{"formula": "Ga3PAs2", "sg": "#119", "xc": "revPBE+D3(BJ)", "remark": "doubtful: it includes the strain energy of another functional's geometry", "E_form [eV/atom]": -0.30}